We ran PBE0-D3(BJ)//ωB97X-D3(BJ) on the gas-phase dissociation BMeF → BF + CH3 (remark: not checked against measurements) and found that its dissociation energy at 0 K is 2.40 eV.